tetragonal CaCdF4 in P4/mmm, (100) biaxial strain, ε∥ = +1.6%, ε⊥ = 0 by PET-OMAD-S+D3(BJ) (machine-learned potential) → strain energy 4.519 meV per atom, mean in-plane stress σ∥ (positive = tensile) 3.355 GPa
tetragonal ordered AlAs0.8Sb0.2 in I-4m2, biaxial ε∥ = -0.5%, (001) plane by PBE+D3(BJ) → strain energy 0.392 meV per atom, mean in-plane stress σ∥ (positive = tensile) -0.526 GPa
V10Sn3Si3 in P-62m, -1.2% biaxial strain in the (10-10) plane by PET-OMAD-S (machine-learned potential) → strain energy 3.510 meV per atom, mean in-plane stress σ∥ (positive = tensile) -3.295 GPa
TlSe-type InGaSe2 in I4/mcm, -1.5% biaxial strain in the (100) plane by rVV10 → strain energy 2.588 meV per atom, mean in-plane stress σ∥ (positive = tensile) -1.024 GPa
orthorhombic ordered Cd0.5Zn0.5S0.5Se0.5 in Pmm2, biaxial ε∥ = -1.6%, (001) plane by Stillinger-Weber (force field) → strain energy 4.154 meV per atom, mean in-plane stress σ∥ (positive = tensile) -1.758 GPa
tetragonal Cd2Cl7K3 in I4/mmm, biaxial ε∥ = -2.25%, (100) plane by MACE-MPA-0 (machine-learned potential) → strain energy 4.436 meV per atom, mean in-plane stress σ∥ (positive = tensile) -1.082 GPa
orthorhombic CaHf2O5 in Cmcm, biaxial ε∥ = +0.75%, (001) plane by DFT-LDA → strain energy 1.425 meV per atom, mean in-plane stress σ∥ (positive = tensile) 2.392 GPa
monoclinic ordered Cd0.5Zn0.5WO4 in P2, +2.4% uniaxial deformation along [100] by PET-MAD-S 1.6 (machine-learned potential) → strain energy 2.787 meV per atom, uniaxial stress (+ tensile, − compressive) 3.252 GPa
monoclinic GeN4Si2 in P21/m, +2% strain along [010], no Poisson relaxation by PET-OMAD-S+D3(BJ) (machine-learned potential) → strain energy 6.341 meV per atom, uniaxial stress (+ tensile, − compressive) 9.089 GPa
monoclinic AlGaInP3 in Cm, biaxial ε∥ = +0.75%, (100) plane by GFN1-xTB (tight binding) → strain energy 1.069 meV per atom, mean in-plane stress σ∥ (positive = tensile) 0.997 GPa
Mg4STe3 in P-4m2, -0.75% biaxial strain in the (001) plane by optB88-vdW → strain energy 0.454 meV per atom, mean in-plane stress σ∥ (positive = tensile) -0.296 GPa
CdSiSeTe2 in R3m, -3.6% biaxial strain in the (0001) plane, other dimensions held by rVV10 (remark: doubtful) → strain energy 24.48 meV per atom